First-principles data

With r2SCAN, we obtain for the (100) surface of YB in Pnma (ending in Y over Y and 2 B) an out-of-plane displacement of outer yttrium atoms (positive away from the slab centre) of -0.01 Å. Calculations on the (111) surface of ZrP2S7 in Fddd (ending in 2 S over S, P and 2 S, from the bulk band edges) with HSE06 yield an ionization potential (IP) of 6.76 eV. Calculations on the InAlN2 (110) surface in Pna2_1, #33 (InN termination above InN, from the bulk band edges) with HSE06 yield an ionization potential (IP) of 6.02 eV. Calculations on an Y_i center in Y3O4Br in Cmcm, #63 with r2SCAN with HSE06 band edges yield a number of singly occupied orbitals in the +3 charge state of 0.00, a number of singly occupied orbitals in the +2 charge state of 1, a number of singly occupied orbitals in the +1 charge state of 2 and a number of singly occupied orbitals in the 0 charge state of 1. With r2SCAN+rVV10 with HSE06 band edges, we obtain for Sr3AlSb3 in Cmce, #64 a p-type Fermi-level pinning energy relative to the valence band maximum of -0.33 eV and a depth of the n-type pinning level below E_C of -0.12 eV. Calculations on the Ge3As2Se6 (0001) surface in R-3m, #166 (Se termination above As, from the bulk band edges) with HSE06 yield an ionization potential (IP) of 4.84 eV. Calculations on O on Bi's site in Sr2ZnBiP in P21/m with HSE06 yield a (-1/+1) transition level above the valence band of 0.29 eV, a (-1/+1) transition level below the conduction band of 0.55 eV, a (-2/-1) double acceptor level above the valence band of 0.62 eV and a (-2/-1) double acceptor level below the conduction band of 0.22 eV. With r2SCAN+rVV10, we obtain for GeNbTe6 in C2/m, #12 an exfoliation energy normalised by in-plane area of 22.4 meV Å⁻², an exfoliation energy per atom of 97 meV/atom, a N(E_F) of the monolayer of 0.37 per eV per atom, a monolayer work function of 4.39 eV and a net magnetic moment of the monolayer of 0.35 μB per formula unit. With r2SCAN, we obtain for the K3Zn2F7 (101) surface in I4/mmm, #139 (half a layer of K termination above F, K and F) a surface formation energy of 0.49 J m⁻². Calculations on the (100) surface of W3B in Cmcm (ending in W3B over W3B) with r2SCAN yield an out-of-plane displacement of outer boron atoms (positive away from the slab centre) of -0.09 Å. With r2SCAN+U, we obtain for a random substitutional alloy of La2NiPt0.5Mn0.5O6 in P2_1/c, #14 a mean Pt–O NN distance of 2.02 Å and a mean Mn–O NN distance of 1.92 Å. With HSE06, we obtain for P on Si's site next to interstitial O in alpha-quartz SiO2 in P3221 a binding energy (positive = bound) for E_F at the VBM of -0.98 eV, a binding energy (positive = bound) for E_F at midgap of 1.96 eV and a binding energy (positive = bound) for neutral defects of 3.78 eV. With HSE06, we obtain for a Si_As center in monoclinic zinc diarsenide (4e site (0.39, 0.58, 0.72)) a (-1/0) acceptor level above the valence band of 0.03 eV and a (-1/0) acceptor level below the conduction band of 0.88 eV. With r2SCAN, we obtain for the magnesium hydroxyfluoride (100) surface in Pnma, #62 (O termination above H, from the bulk band edges) an ionization potential (IP) of 6.59 eV. Calculations on a v_Nb center in BaNbSbO6 in P-31c, #163 with HSE06 yield a (-1/0) acceptor level above the valence band of 2.41 eV, a (-1/0) acceptor level below the conduction band of 1.80 eV, a (-3/-1) transition level above the valence band of 3.18 eV, a (-3/-1) transition level below the conduction band of 1.03 eV, a (-5/-3) transition level above the valence band of 4.00 eV and a (-5/-3) transition level below the conduction band of 0.20 eV. With HSE06, we obtain for a v_Mg center in MgTe2O5 in Pbcn, #60 a (-1/0) acceptor level above the valence band of 0.05 eV, a (-1/0) acceptor level below the conduction band of 3.32 eV, a (-2/-1) double acceptor level above the valence band of 0.19 eV and a (-2/-1) double acceptor level below the conduction band of 3.18 eV. Calculations on the CsTl (010) surface in Fddd, #70 (CsTl termination above Cs4Tl4, from the bulk band edges) with r2SCAN yield an electron affinity of 1.63 eV. Calculations on a random alloy of Gd0.75Y0.25VO3 in Pnma with r2SCAN+U yield an enthalpy of formation of -3.25 eV per atom. With r2SCAN with HSE06 band edges, we obtain for a Mg_Ga center in zinc thiogallate in P-42m, #111 (remark: further charges may be stable) a number of singly occupied orbitals in the 0 charge state of 1 and a number of singly occupied orbitals in the -1 charge state of 0.00. With HSE06, we obtain for the (110) surface of AgInSiSe4 in I-4 (ending in half a plane of Se over In, from the bulk band edges) an electron affinity of 3.61 eV. Calculations on the (103) surface of SrAg2Al5 in Immm (ending in Ag over 2 Al) with r2SCAN yield a mean of the two principal surface stresses (tension positive) of 0.9 N/m. With r2SCAN, we obtain for the La4PdAu3 (001) surface in Pmm2, #25 (La termination above Pd) a workfunction of 2.61 eV. Calculations on a neutral La vacancy in LaIrIn in P-62m (La-rich) with r2SCAN yield a formation enthalpy of 3.80 eV. Calculations on the Sr14Al8Ge3 (0001) surface in R-3, #148 (half a layer of Sr termination above Al, from the bulk band edges) with HSE06 yield an electron affinity of 2.47 eV. Calculations on interstitial gold diffusion in gallium(III) nitride (q=+1) with RPA+ on r2SCAN's orbitals (remark: this method missed its lab check) yield a (0 0 1) in-plane migration barrier of 1.09 eV. With HSE06, we obtain for an Al_Mg center in BaSrMgSi2O7 in P2_1, #4 a (-1/+1) transition level above the valence band of 6.06 eV and a (-1/+1) transition level below the conduction band of 0.24 eV. Calculations on a random alloy of TeO1.5S0.5 in P41212 with r2SCAN (remark: The cell didn't keep the structure that is given, since its atoms moved up to 1.8 Å from their sites, so its values are those of a distorted form) yield a cell volume per atom of 19.8 Å3/atom. With r2SCAN+rVV10 with HSE06 band edges, we obtain for a Ba_Cs center in CsSbPo2 in P2_1/c, #14 a (0/+1) donor level above the valence band of 0.74 eV and a (0/+1) donor level below the conduction band of 0.01 eV. With r2SCAN, we obtain for the Sb_Si–P_Si pair in silicon a (+1/+2) double donor level above the valence band of 0.41 eV and a (0/+1) donor level above the valence band of 0.59 eV. Calculations on the (01-12) surface of GaRhF6 in R-3 (ending in F over 2 F) with r2SCAN yield an out-of-plane displacement of outer fluorine atoms (positive away from the slab centre) of 0.05 Å. With r2SCAN, we obtain for the Ge_Si–Ge_Si pair in β-silicon nitride (remark: Ge_Si–Ge_Si(-4) has rearranged away from the named sites; Ge_Si–Ge_Si(-4) may not be converged; some electrons of Ge_Si–Ge_Si(-4) may be the host's own) a binding energy (positive = bound) for (Ge_Si-Ge_Si)⁻⁴ from Ge_Si⁻² + Ge_Si⁻² of -1.48 eV. Calculations on the Mn2VSbO6 (10-1) surface in P2_1/c, #14 (half a layer of O termination above half a layer of O and O, from the bulk band edges) with HSE06 yield an ionization potential (IP) of 6.92 eV.